Computed values

Formula; Space group; Case; Functional; Remark; Result
CaAl2Si2-type BaCd₂As₂; P3̄m1; (0001)-oriented surface, outermost layer Cd, subsurface As; r2SCAN+rVV10; -; mean in-plane tensile surface stress 0.4 N/m
orthorhombic Bi(HSeO₃)(SeO₃); Cmc2₁; (100)-oriented surface, outermost layer 2 O, subsurface BiHSe₂O₂, from the bulk band edges; r2SCAN+rVV10; -; valence band maximum below the vacuum level 6.30 eV
Y6SeO12; R-3; Y vacancy; r2SCAN with HSE06 band edges; -; "unpaired electron count at charge +3 2; unpaired electron count at charge +2 1; unpaired electron count at charge +1 0.00; unpaired electron count at charge 0 1; unpaired electron count at charge -1 0.00; unpaired electron count at charge -2 1"
tetragonal Ag₂CuTaTe₄; P4̄2m; (100)-oriented surface, outermost layer half a plane of Ag, subsurface 2 Te, from the bulk band edges; r2SCAN+rVV10; -; valence band maximum below the vacuum level 4.33 eV
triclinic SrSb₂F₁₂; P1̄; O-for-F substitution, Wyckoff 2i, x = 0.44, y = 0.79, z = 0.09, growth conditions giving the defect its lowest formation energy; r2SCAN+rVV10 with HSE06 band edges; -; "formation energy E_f of the defect with charge 0 for a Fermi level at the top of the valence band 1.98 eV; formation energy E_f of the defect with charge -1 for a Fermi level at the top of the valence band 6.14 eV"
monoclinic Sr₃Ta₂O₈; C2/c; (111̄)-oriented surface, outermost layer Sr (out of SrO), subsurface O (out of SrO) and O, from the bulk band edges; r²SCAN; -; valence band maximum below the vacuum level 4.93 eV
rocksalt MgO; -; diffusion of O-site S via O vacancies, doubly positive; HSE; -; "migration barrier for 3D percolation 2.37 eV; energy of the highest saddle point for an impurity jump 1.91 eV"
tetragonal CsNa₈B₂₁O₃₆; I4̄; Be-for-B substitution, 2c site (0, 0.5, 0.25); HSE; further charges may be stable; "(0/-1) CTL above the VBM 0.95 eV; (0/-1) CTL below the CBM 5.61 eV"
orthorhombic Ba₃B₂N₄; P2₁2₁2₁; (102)-oriented surface, outermost layer half a plane of N, subsurface half a plane of Ba, half a plane of N and N, from the bulk band edges; r²SCAN; -; valence band maximum below the vacuum level 3.55 eV
La6WO12; R-3; W vacancy; r2SCAN with HSE06 band edges; -; "(-1/-2) CTL above the VBM 1.71 eV; (-1/-2) CTL below the CBM 2.86 eV; (-2/-3) CTL above the VBM 1.89 eV; (-2/-3) CTL below the CBM 2.68 eV"
monoclinic PrSc₃(BO₃)₄; -; (111̄)-oriented surface, outermost layer 3 O, subsurface ScO, from the bulk band edges; r²SCAN; 4f levels left out; conduction band minimum below the vacuum level 2.02 eV
orthorhombic Ca₂Ir₃Al₉; Cmcm; neutral Ir vacancy defect, Wyckoff position 4a at (0, 0, 0), Ir-rich limit; r²SCAN; -; "E_f (unrelaxed) 4.40 eV; change in net magnetic moment 0.0 μB"
β-TeO₃; -; As-for-Te substitution; HSE; -; "(0/-1) CTL above the VBM 1.05 eV; (0/-1) CTL below the CBM 1.88 eV"
BPS4; I222; Ge on B's site, in the growth that favours it most; r2SCAN+rVV10 with HSE06 band edges; -; "formation energy E_f of the defect with charge +1 for a Fermi level at the top of the valence band -0.19 eV; formation energy E_f of the defect with charge 0 for a Fermi level at the top of the valence band 1.48 eV; formation energy E_f of the defect with charge -1 for a Fermi level at the top of the valence band 3.40 eV"
GaAl2P3; Cc; (101) surface, ending in GaAl2P3 over GaAl2P3, from the bulk band edges; r²SCAN; -; valence band maximum below the vacuum level 5.83 eV
tetragonal Sr₃Al₂O₆; I4/mmm; (001)-oriented surface, outermost layer O, subsurface Sr; r²SCAN; -; mean in-plane tensile surface stress 1.7 N/m